Calculated properties

According to r2SCAN, a (10-11)-oriented LiIrPt3Zn3 surface [R-3m, no. 166] has a surface formation energy of 1.70 J m⁻².